First-principles data

Within RPBE + defect scattering theory, interstitial C next to a vacancy of Al in Al3Li (space group Pm-3m) (in a hole beside the vacant site) (remark: not checked against measurements) is found to have a residual resistivity increase per at.% of defects, dilute limit of 11.2 μΩ cm per at.%.